Calculated properties

Task: estimate the r2SCAN result for SiC in No. 26 (element: Si).
Answer: mean screening shift of Si 2p3/2 0.79 eV